Computed values

Formula & System & Method & Remark & Maximum displacement of oxygen atoms from their ideal sites [angstrom] \\
\hline
Ba-doped Sr$_4$Ti$_3$O$_{10}$ (Ruddlesden-Popper phase, 1 Sr replaced per 2 formula units) & stress-free, space group Amm2 & r2SCAN+rVV10 & not checked against measurements & 0.07 \\
perovskite BaZrO$_3$ with 2 Bi substituting for Ba and 1 Ba vacancy per 8 formula units & most stable ordering identified (P4mm), optimized at zero stress & r2SCAN+rVV10 & not checked against measurements & 0.29 \\